compound & space group & functional & V$_{zz}$(Ag) [×10²¹ V/m²] & silver electric field gradient (EFG) asymmetry parameter & V$_{zz}$(Mg) [×10²¹ V/m²] \\
\hline
AgMgSe2 & P4/mmm & r2SCAN meta-GGA & 0.52 & 0.00 & -0.04 \\